Computed values

With optB88-vdW, we obtain for Cu₃Ir (I4/mmm, No. 139) a density of states within about 0.2 eV of the Fermi level of 0.803 states/eV per atom and a mean Fermi velocity of 2.310 10⁵ m/s.